Simulation summary

Calculations on an H atom (of a hydroxyl; nearest O at 0.985 and 1.76 Å; its O has Ga at 1.86 Å (which has 4 O), Zn at 2.04 Å (4 O), Zn at 2.48 Å (5 O)) at interstitial H (charge +1; as a hydroxyl; nearest metals Zn at 2.3 Å, Ga at 2.5 Å, Zn at 2.6 Å, Ga at 2.7 Å and Zn at 3.4 Å) in amorphous InGaZnO₄ (a-InGaZnO₄) with HSE06 on r²SCAN geometries (remark: such values missed their lab check, which had only other elements; a learned potential made the glass) yield a nuclear quadrupole coupling constant C_Q of ²H of 0.229 MHz and an electric field gradient asymmetry parameter of 0.06.